DFT results

| Formula | Symmetry | System | Theory | Remark | Result |
|---|---|---|---|---|---|
| Hf4N5H2 | P-3m1 | - | GGA-PBEsol | - | formation energy per atom -1.46 eV atom⁻¹ |
| MoCuO4 | P21/m | - | HSE | - | theoretical band gap E_g 3.71 eV |
| corundum-type Ta2Mg4O9 (0001) | - | - | G₀W₀@r2SCAN, with the vacuum from r2SCAN | - | IP (G0W0, most stable surface) 7.14 eV; electron affinity χ of the lowest-energy surface from G_0W_0 0.19 eV |
| Au2CoFe6 (001) | P4/nmm | - | r²SCAN | - | energy of fluorine adsorption with the regularized-restored SCAN (r²SCAN) functional 0.82 eV |
| C15 Mo2Zr | Fd-3m | - | r²SCAN | - | E_ads of NH3 (r2SCAN) -1.28 eV |
| NiHoGe3 (131) | Cmmm | no spin | r²SCAN | - | surface formation energy 1.09 J/m^2 |
| Mg3Cd(O2)F6 | R-3 | (02-21) surface | r2SCAN+rVV10 | may be polar | surface formation energy 0.85 J/m^2 |
| ZrY5Ge3Se3 | Cm | - | r²SCAN | - | magnetic moment per atom 0.00 μB per atom |
| Ba4K2SbAsO2 | Cmcm | - | r2SCAN+rVV10 | - | magnetic moment per atom 0.00 μB per atom |
| BeCd2MgTe4 | I-4 | - | HSE | - | theoretical band gap E_g 2.48 eV |
| Pt2Ti3B4 | P-3m1 | - | r²SCAN | - | formation energy per atom -0.95 eV atom⁻¹ |
| ScInSe2 | R-3m | - | r2SCAN+rVV10 | - | rigidity modulus 28 GPa; Young's modulus 71 GPa |